We ran PBEsol on cubic Cu1 Pb1 Sc1 (F4̄3m) (using the ScAuPb cell parameters) and found that its lowest optical phonon frequency at Γ (imaginary shown as negative) is 126.5 cm^-1.